Compound	Symmetry	System	Theory	Remark	Result
Ba7SnB6O18	R-3	(10-11) slab, outermost layer BO, subsurface BaO2, from the bulk band edges	HSE06	-	electron affinity 1.17 eV
HfBaN2	P4/nmm	N-site vacancy, on the 2c site with fractional coordinates (0.25, 0.25, 0.68)	r2SCAN with HSE06 band edges	further charges may be stable	zero phonon line (electron capture at charge +2) 1.23 eV; relaxation energy (electron capture at charge +2) 0.36 eV; mean phonon energy (electron capture at charge +2) 54 meV; lower bound on the Huang Rhys factor (electron capture at charge +2) 6.7; classical barrier to nonradiative capture (electron capture at charge +2) 0.53 eV; emission peak if radiative (electron capture at charge +2) 0.87 eV